Computed values

r2SCAN's bands fitted to HSE06's (with spin-orbit coupling) predicts that orthorhombic dipotassium tritelluride in Pnma, orthorhombic (temperature: 600, bands: hse06, doping: 19) has a band gap of the bands used, in HSE06 with spin-orbit coupling, negative for an overlap of 1.22 eV.